Computed values

Calculations on an O atom (bonded to H and C, and to Zr of the surface; donating an H bond to O) of intact adsorbed iPrOH on bare monoclinic ZrO2(-111) (coverage 0.75 per nm²) with r2SCAN ΔSCF on r2SCAN+rVV10 geometries (remark: its lab check passed, but had no case like this) yield a core-level O 1s binding energy (from the vacuum level of the adsorbate-free surface, calibrated to one measured line) of 537.56 eV, a core-level O 1s binding-energy shift (relative to the substrate's own line) of 2.41 eV, an initial-state part of the O 1s shift (relative to the substrate's own line) of 1.16 eV and a final-state (screening) part of the O 1s shift (relative to the substrate's own line) of 1.25 eV.
Calculations on atomic H on the stepped Ir(211) surface (1.4 × 10¹⁴ H atoms/cm², lowest-energy position) with r2SCAN+rVV10 on rescaled rev-vdW-DF2 geometries (remark: the same calculation in rev-vdW-DF2 missed its lab check on pure metals) yield an adsorption energy (H taken from gaseous ½ H2, negative if exothermic) of -0.89 eV.
With RPBE + dilute-defect thermodynamics, we obtain for OsSi (space group Pm-3m) (0.2 at.% excess Si) (remark: the same calculation in r2SCAN missed its lab check on diffusion in compounds) an effective activation energy at 300 °C of diffusion by the Os vacancy, formation plus migration of 4.17 eV, an effective activation energy at 300 °C of diffusion by the Si vacancy, formation plus migration of 3.81 eV, an effective activation energy at 300 °C of diffusion by the Si antisite-vacancy pair, formation plus migration of 3.20 eV and an effective activation energy at 300 °C of diffusion by the Si interstitial, formation plus migration of 5.14 eV.
Calculations on a single Ti adatom on free-standing pristine graphene under 6% biaxial tensile strain with RPBE on r2SCAN+rVV10 geometries (remark: the same calculation in r2SCAN+rVV10 missed its lab check) yield a binding energy (at its deepest site, against the free atom, positive if bound) of 1.88 eV and an energy relative to the free atom (at the transition state for passing through) of 2.68 eV.
With rev-vdW-DF2//r2SCAN+rVV10, we obtain for tetrakis(dimethylamido)molybdenum adsorbed on a full inhibitor layer of acetic acid (bound by AcOH → C2H3O2* + ½ H2; 7.4 per nm²), less one molecule per cell, on clean W(110) (1.48 nm² of surface per supercell) (remark: not checked against measurements) a molecular adsorption energy (negative if bound) of -0.38 eV.
With rev-vdW-DF2, we obtain for F atom transfer from adsorbed SiCl2F2 to the Si-terminated TaSi2(10-12) surface, leaving SiCl2F* (remark: the saddle is mainly another motion than the bond's breaking) a Si-F distance in the transition state (breaking bond) of 1.73 Å, a magnitude of the transition state's imaginary frequency (rigid slab) of 46 cm-1, a net Bader charge on the adsorbate in the transition state of -0.40 e and a zero-point correction to the forward barrier of -0.03 eV.
Calculations on CH2NC(a) → CH2(a) + CN(a) on the (110) face of CsCl-prototype RuSi terminated by both Ru and Si with rev-vdW-DF2 yield a N-C distance in the transition state (breaking bond) of 2.16 Å, a magnitude of the transition state's imaginary frequency (rigid slab) of 274 cm-1, a net Bader charge on the adsorbate in the transition state of -0.59 e and a zero-point correction to the forward barrier of -0.09 eV.
With HSE06 on r2SCAN geometries, we obtain for an In atom (bonded to 5 O; 3.75 Å from the defect) at interstitial H (charge -1; as a hydroxyl; nearest metals Zn at 2.3 Å, In at 2.6 Å, Ga at 2.7 Å, In at 2.8 Å and Ga at 2.8 Å) in amorphous multicomponent oxide with In, Ga and Zn cations in a mole ratio of 1:1:4 (remark: such values missed their lab check, which had only other elements; a learned potential made the glass; it may ionize in a larger cell; metals trap two of the electrons, and in HSE06 such forms are almost never as stable as charge +1) a quadrupole coupling C_Q of ¹¹⁵In of -238 MHz.